First-principles data

Q: What does DD-PBE0 give for F on O's site in amorphous InGaZnO4 (cooled at 3 K/ps) (at an O site originally bonded to Ga at 1.88 Å, Zn at 2.02 Å, Zn at 2.10 Å, In at 2.29 Å) (remark: a learned potential made the glass; not checked against measurements; one site in one model)?
A: The O vacancy filling energy relative to ½F₂ (q = 0 empty, q = +1 filled, EF at the CBM, negative if exothermic) is -4.41 eV and the O vacancy filling energy relative to ½F₂ (q = +2 empty, q = +1 filled, EF at the CBM, negative if exothermic) is -4.79 eV.

Task: estimate the transition-state theory on optB88-vdW//r2SCAN+rVV10 result for tetrakis(dimethylamido)titanium adsorbed on a full inhibitor layer of acetylacetone (enol) (bound by Hacac → C5H7O2* + ½ H2; 2.5 per nm²) on clean (0001) facet of Ru (supercell area 1.57 nm², p_gas = 10 Pa) (remark: not checked against measurements; with estimated vibrations).
Answer: log10 of the equilibrium site occupancy (fraction of sites) by the intact molecule at 250 °C, neglecting reactions -5.0

Task: estimate the rev-vdW-DF2//r2SCAN+rVV10 result for the etch step (*O)2SiF2 + ClF3(g) → (*O)SiF3 + *OClF2 (ClF3 breaking the Si-O back bond) on α-quartz SiO2(0001) with 9.7 F per nm² (1.44 nm² cell) (remark: r2SCAN+rVV10 missed its lab check on barriers; a lower path may exist).
Answer: activation energy from the adsorbed state 1.43 eV, transition-state energy relative to the separated reactants 1.21 eV and overall barrier (largest rise from any state to a later one) 1.43 eV

Task: estimate the rev-vdW-DF2 result for the band of the O-H stretch of OH bonded to Hf (one mode per cell) at the reacting site before the step O-H* + Hf(OMe)4 → O-Hf(OMe)3* + MeOH on hydroxylated monoclinic HfO2(-111), with 2.3 terminal OH and 2.3 bridging OH per nm² (1.3 nm² cell) (remark: such values missed their lab check in r2SCAN+rVV10).
Answer: band position (harmonic approximation) 3684 cm⁻¹